Simulation summary

compound, symmetry, system, method, result
C2H4O2SSe, Pc, -1% [010] uniaxial strain, r²SCAN+D3(BJ), elastic strain energy 0.079 meV per atom; uniaxial stress (tension positive) -0.229 GPa
SrLa2S2F4, I4/mmm, -, DFT-PBEsol, unit-cell edge length a 4.018 Å; unit-cell parameter c 19.58 Å; calculated density 5.311 g/cm^3; avg. NN distance rNN 2.584 Å
CO2, C2/c, at 3 GPa, DFT-r2SCAN, calculated lowest direct bandgap 7.499 eV
Co7Cu5, P3m1, constrained to the Ru5Co7 lattice, DFT-r2SCAN, avg. NN distance rNN 2.516 Å; mean distance d_avg of the 12 nearest atoms from the Cu site 2.599 Å